Q: What does r²SCAN ΔSCF on r²SCAN+rVV10 geometries give for a surface Hf atom (bonded to 6 O, and to O of the adsorbate; 1.6 Å below the adsorbate-free surface's top heavy atom) beside reacted H2O (split into OH (on Hf) and H (on N)) on aminated monoclinic HfO2(001), with 3.8 bridging NH2 and 3.8 bridging OH per nm² (coverage 0.95 per nm²) (remark: its lab check passed, but had no case like this; the surface is metastable, as it has a lower form; other products may be lower; less sure for a transition metal in a compound)?
A: The Hf 4f7/2 chemical shift referenced to the substrate's own Hf 4f7/2 line is 0.13 eV, the initial-state Hf 4f7/2 chemical shift referenced to the substrate signal is -0.04 eV and the ΔBE_final(Hf 4f7/2) vs. substrate peak is 0.17 eV.